DFT results

formula; space group; method; remark; result
In3AlP2Sb2; Cm, No. 8; OFR2; -; hole effective mass (harmonic mean over directions) 0.101 m_0
CsLiZrF6; P312, No. 149; WC; -; hole effective mass (harmonic mean over directions) 2.683 m_0
Co4P4Se3S; R3, No. 146; LDA; -; hole effective mass (harmonic mean over directions) 0.458 m_0
BaZnOTe; P63mc; r2SCAN; -; hole effective mass (harmonic mean over directions) 0.370 m_0
CaMg3C8; Immm; MGGAC; -; hole effective mass (harmonic mean over directions) 1.436 m_0
Rb2MgSiO4; I-42m, No. 121; PBEsol; doubtful; hole effective mass (harmonic mean over directions) 3.973 m_0
HfTiPtS6; P3m1; LDA; doubtful: the gap is so narrow that the bands may be inverted; hole effective mass (harmonic mean over directions) 1.004 m_0
Ti2Si5C7; R3m, No. 160; PBEsol; doubtful; hole effective mass (harmonic mean over directions) 0.945 m_0
Ca2MgS3; P-3m1, No. 164; SCAN; -; hole effective mass (harmonic mean over directions) 0.563 m_0
Ag2HgSiOTe3; Cm, No. 8; r2SCAN; -; hole effective mass (harmonic mean over directions) 0.396 m_0
Cs2SrOsO6; Fm-3m, No. 225; MN15-L; doubtful; hole effective mass (harmonic mean over directions) 3.717 m_0
NaLuP2O6; R3, No. 146; r2SCAN+D3(BJ)-ATM; -; hole effective mass (harmonic mean over directions) 3.270 m_0
CsRbNa2ZrTiO6; Amm2, No. 38; HSE06; -; "hole effective mass (harmonic mean over directions) 1.600 m_0; modulus of rigidity (Hill average) 22.96 GPa; Hill Young's modulus EH 60.36 GPa; highest Gamma-point phonon wavenumber of the calculated cell 803.0 1/cm; mixing enthalpy with respect to Amm2 CsRbNa2Ti2O6 and Amm2 CsRbNa2Zr2O6 6.307 meV per atom; Voigt-Reuss-Hill Poisson ratio ν_VRH 0.314"
NaLuTe2; R-3m, No. 166; PBEsol; -; "hole effective mass (harmonic mean over directions) 0.281 m_0; modulus of rigidity (Hill average) 20.73 GPa; Hill Young's modulus EH 51.49 GPa; single-crystal elastic constant C11 71.07 GPa; single-crystal elastic constant C12 18.45 GPa"
Pb6CdSe7; I4/mmm, No. 139; r2SCAN-L; -; hole effective mass (harmonic mean over directions) 0.240 m_0
BiGaSb2S6; R3m; r2SCAN+D3(BJ)-ATM; -; hole effective mass (harmonic mean over directions) 1.055 m_0